Simulation summary

Calculations on CH2OH adsorbed on Si-terminated IrSi(011) (axes b < a < c) with rev-vdW-DF2 yield a shortest interfacial C–Ir bond, adsorbate C to surface Ir of 2.10 Å, a shortest interfacial O–Si bond, adsorbate O to surface Si of 1.86 Å, a maximum C-H bond length within the adsorbate of 1.10 Å, a d(C–O) in the adsorbate of 1.56 Å and a d(O–H) in the adsorbate of 0.98 Å.